Compound & Symmetry & Method & Elastic-constant Debye temperature T$_D$ [K] \\
\hline
LiLaAg$_2$ & P4/mmm & PBE & 180.9 \\